Simulation summary

Crystal; Symmetry; Case; Method; Density of states within about 0.4 eV of the Fermi energy [states/eV per atom]
tetragonal Al9CuAgTi; P4mm; neutral aluminum monovacancy (next to 2 Ag, 8 Al and 2 Cu), 24-atom cell; HSEsol; 0.331
orthorhombic Zn6TiZr5; Cmmm; neutral zinc monovacancy (next to 1 Ti, 6 Zn and 7 Zr), 36-atom cell; r2SCAN+rVV10; 0.606
tetragonal Pt2Zr2Sr; I4/mmm; neutral platinum self-interstitial, 25-atom cell; r2SCAN+D3(BJ)+SOC; 0.532
TiN; -; -; vdW-DF-cx; 0.408
orthorhombic Sn3Ag7Au2; Amm2; gallium at the tin position (next to 6 Ag and 6 Sn), 1 in 9; hybrid DFT (HSE06); 0.262
tetragonal AuPd2La5; I4/mcm; neutral palladium monovacancy, 32-atom cell; MS-B86bl; 1.132
monoclinic Pd3ZrGe3Si; Pm; -; optB88-vdW; 0.490
Hf2Zr2Ti3N7; R3m; Pb substituting for Ti (site 3 of 3), 11.1% Pb; SG4; 0.349